First-principles data

- LaY4P5 (lanthanum yttrium phosphide) in #166: r²SCAN E_f -1.9 eV atom⁻¹
- Hg2Cd4Se5Te in P3m1: SCAN (remark: doubtful: it includes the strain energy of another functional's geometry) E_f -0.5 eV atom⁻¹
- CeGa3B3 in R3m: MACE-MPA-0 (machine-learned potential) E_f 0.1 eV atom⁻¹
- BAlAsSb in #156: rSCAN E_f 0.3 eV atom⁻¹
- WVSe3Te in #156: SevenNet-l3i5 (machine-learned potential) (remark: doubtful: it includes the strain energy of another functional's geometry) E_f -0.5 eV atom⁻¹
- In5P3As2 in Imm2: PBEsol E_f -0.2 eV atom⁻¹
- TaW7N8 (tantalum tungsten nitride) in #42: LDA E_f -0.9 eV atom⁻¹
- Cd3SeTe2 in #44: LDA (remark: doubtful: it includes the strain energy of another functional's geometry) E_f -0.4 eV atom⁻¹
- ordered BeTe0.25S1.75 in #216: r²SCAN E_f -0.5 eV atom⁻¹
- Ge5Si in #119: LDA (remark: doubtful: it includes the strain energy of another functional's geometry) E_f 0.0 eV atom⁻¹
- SrPd2As2 (strontium palladium arsenide) in #129: PBEsol E_f -0.8 eV atom⁻¹
- Zr4Sn2CN in #164: PBE (remark: doubtful: it includes the strain energy of another functional's geometry) E_f -1.0 eV atom⁻¹
- CuAu-ordered AgInSe2 in #115: PBEsol E_f -0.4 eV atom⁻¹; vs experimental value: AgInSe2 (I-42d): formation enthalpy -241.8 kJ/mol
- ordered MoS0.75SeTe0.25 in #156: r²SCAN+D3(BJ) E_f -0.8 eV atom⁻¹
- HfVAlC (hafnium vanadium aluminum carbide) in #164, P-3m1 ordered phase, 25% dissimilar pairs: vdW-DF-cx (remark: doubtful: it includes the strain energy of another functional's geometry) E_f -0.6 eV atom⁻¹
- intermetallic NbCo2 in #164: PBE E_f 0.3 eV atom⁻¹; vs experimental value: NbCo2 (Fd-3m): formation enthalpy -0.198 eV/atom (298 K)
- ZrSn3S7Se in #156: LDA (remark: doubtful: it includes the strain energy of another functional's geometry) E_f -0.8 eV atom⁻¹
- HfNbCN in #160: PBE (remark: doubtful: it includes the strain energy of another functional's geometry) E_f -1.1 eV atom⁻¹
- ordered In0.5Ga0.5S in #186: PET-OMat-S+D3(BJ) (machine-learned potential) E_f -0.6 eV atom⁻¹
- K4PtNiH4 (potassium platinum nickel hydride) in #123: PBEsol E_f -0.1 eV atom⁻¹
- Fe2CoNi3B6 in Amm2: r²SCAN (remark: doubtful: it includes the strain energy of another functional's geometry) E_f -0.3 eV atom⁻¹
- NbZrV2Si4 (niobium zirconium vanadium silicide) in #25: PBE (remark: doubtful: it includes the strain energy of another functional's geometry) E_f -0.3 eV atom⁻¹
- cubic SrMoO3: PBE E_f -2.4 eV atom⁻¹; vs experimental value: formation enthalpy -306 kcal/mol (298 K)
- intermetallic HfTa in #123: PET-OMat-S (machine-learned potential) (remark: doubtful: it relaxed to a cell whose proportions differ from the given one's by over 8%) E_f 0.2 eV atom⁻¹